formula & system & method & remark & log10 of the forward rate constant in s⁻¹ (200 °C) & log10 of the forward rate constant in s⁻¹ (300 °C) & log10 of the forward rate constant in s⁻¹ (400 °C) & log10 of the backward rate constant in s⁻¹ (300 °C, per site at unit coverages) \\
\hline
SiCl$_2$N(CH$_3$)$_2$* → N(CH$_3$)$_2$* + SiCl$_2$* on the Ni/Si-terminated NiSi(010) surface (b < a < c) & - & harmonic transition-state theory on RPBE//rev-vdW-DF2 & - & 6.9 & 7.9 & 8.6 & 4.7 \\
CH$_3$OH(ads) → CH$_2$OH(ads) + H(ads) on MeCp-covered Ir(111) (1.9 MeCp/nm²) & lateral cell area: 1.61 nm² & harmonic transition-state theory on rev-vdW-DF2 & this method missed its lab check on clean surfaces' barriers & 4.6 & 5.8 & 6.6 & 5.9 \\